r2SCAN meta-GGA predicts that dissolved Ga in TaSi2 (P6222) (rich limits set by the pure elements or spontaneous vacancies, ignoring other compounds) (remark: not checked against measurements) has an equilibrium activation energy of diffusion as an interstitial, from its most stable site (Ta-rich) of 5.44 eV and an equilibrium activation energy of diffusion as an interstitial, from its most stable site (Si-rich) of 4.75 eV. r²SCAN with a full core hole gives an O atom (neighbours Ga at 1.91 Å (which has 4 O), In at 2.16 Å (6 O), In at 2.19 Å (6 O), In at 2.30 Å (6 O)) in amorphous 2:1:3 indium-gallium-zinc oxide (no defects, quench #6, broadening = 1 eV, energy calibrated to expt. ZnO peak) (remark: not checked against measurements; a learned potential made the glass) a peak cross-section of the O K-edge absorption (1st of 2 peaks) of 0.86 Mb and a peak cross-section of the O K-edge absorption (2nd of 2 peaks) of 1.00 Mb. rev-vdW-DF2 predicts that S diffusion into the Si-terminated (112) surface of tetragonal MoSi2 (1.2 × 10¹⁴ S atoms/cm², migration from the most favorable site no deeper than 2.15 Å to the most favorable one 2.15–4.3 Å deep) (remark: not checked against measurements; metastable, as a structure with a displaced host atom lies over 1 eV lower; the saddle leads to a state with a displaced host atom; not the effective barrier, as the route passes a lower minimum that would trap the atom) has an energy of the saddle point relative to the starting site (without zero-point energy) of 2.39 eV. r²SCAN on r²SCAN+rVV10 geometries predicts that an O atom (in CO; bonded to C) of reacted Mo(CO)6 (split into C5MoO5 (on N and Si) and CO (on N and Si)) on clean β-Si3N4(0001) surface (θ = 0.67 nm⁻²) (remark: the surface is metastable, as it has a lower form; other products may be lower; less sure, as electrons probably drifted into a level that the hole pulls down) has a Bader charge of O (with the core hole, counting its charge) of -0.69 e and an adsorbate's gain of Bader electrons with the core hole (which overstates the charge transfer) of 0.55. ωB97X-D3(BJ) gives an intermediate of the gas-phase ligand exchange Ni(CH2CHCH2)Cp + BCl3 → NiCpCl + BCl2CH2CHCH2 (total spin 0, having both the existing and the new bonds) an entropy at 298 K and 1 bar relative to the separated reactants of -180.3 J/(mol K) and a total Hirshfeld charge on the first reactant's atoms of 0.31 e. LAK on r²SCAN geometries gives an O atom (bonded to 2 In and 1 Ga; 3.55 Å from the defect) at an O vacancy (charge +2; the missing O was bonded to 1 In and 2 Ga; nearest metals Ga at 1.7 Å, In at 2.3 Å, Ga at 2.9 Å, Ga at 3.0 Å and In at 3.5 Å) in amorphous 3:2:1 indium-gallium-zinc oxide (remark: such values missed their lab check; a learned potential made the glass) a quadrupole coupling C_Q of ¹⁷O of 5.44 MHz. HSE06 hybrid DFT gives monoclinic (P21/c) HfO2 with Mg on 3.12% of the cation sites and Ta on 6.25% of the cation sites (stress-free, one quasi-random Hf29Ta2MgO64 cell) (remark: not checked against measurements) a shortest edge of the pseudocubic cell of 5.113 Å, a middle edge of the pseudocubic cell of 5.160 Å and a longest edge of the pseudocubic cell of 5.295 Å. LAK on r²SCAN geometries predicts that an O atom (bonded to 1 In and 2 Ga; 3.38 Å from the defect) at an O vacancy with one H 2.1 Å away (charge -1; as H on metal; the missing O was bonded to 1 Ga and 3 Zn; the metals nearest to the vacant site are Ga at 1.7 Å, Zn at 1.8 Å, Zn at 2.0 Å, Zn at 2.6 Å and Zn at 2.7 Å) in amorphous InGaZnO4 generated with a cooling rate of 270 K/ps (remark: such values missed their lab check; a learned potential made the glass; it may ionize in a larger cell; metals trap two of the electrons, and in HSE06 such forms are almost never as stable as charge +1; includes a lasting rearrangement of the glass) has a quadrupole coupling C_Q of ¹⁷O of 4.89 MHz. harmonic transition-state theory on r²SCAN+rVV10//rev-vdW-DF2 predicts that the elementary step *CH3CH(CH3)OH → *CH3CH(CH3)O + *H on Ru(0001) in the presence of 1.9 adsorbed MeCp per nm² (cell cross-section 1.59 nm^2) (remark: the same calculation in rev-vdW-DF2 missed its lab check on clean surfaces' barriers; any barrier to entering the layer is left out; may be too fast, as any rise to the separated fragments isn't counted) has a log10 of the reaction probability per collision from the gas (300 °C, if the layer doesn't block it) of -0.2. rev-vdW-DF2 predicts that the reaction HfCp2* → Hf(cyclo[CCHCHCHCH])(Cp)* + H* on Hf/N-terminated HfN(100) (remark: this method puts whole depositions too far uphill) has a reaction energy (each species adsorbed separately) of -0.55 eV. HSE06 hybrid DFT predicts that Co_Zr point defect in suspended monolayer 1T-ZrS2 (remark: such values missed their lab check) has a transition level above valence band (+1/0) of 0.25 eV, a transition level below conduction band (+1/0) of 1.81 eV and a transition level relative to the vacuum level (+1/0) of -6.86 eV. PBE0-D3(BJ) on r²SCAN+rVV10 geometries predicts that one Ne atom in amorphous SiCN:H with a hydrogen content of 21 at.% (simulation cell Si46N32C26H28) (at one cell's bottleneck, in a ring of 10 Si, 7 C and 3 N atoms, centred 1.83 Å from the nearest atom of the undisturbed glass, closest contact Ne to H 1.97 Å) (remark: not checked against measurements; the glass is a bond-switching model) has a barrier to permeation (highest point of the easiest path through the glass, relative to the free gas) of 0.28 eV and a barrier to diffusion (highest point of the easiest path through the glass, relative to the lowest site) of 0.36 eV.